According to hybrid DFT (HSE06), a missing gallium atom with 2 added H near the interface of amorphous SiO2 on amorphous InGaZnO4 (at a depth of 2.6 Å in amorphous InGaZnO4 from interface 1) (remark: one site in one model; includes a wider rearrangement of the stack; this method missed its lab check) has a thermodynamic charge-state transition energy (+1/-1) measured from the valence band top of amorphous InGaZnO4 of 1.32 eV.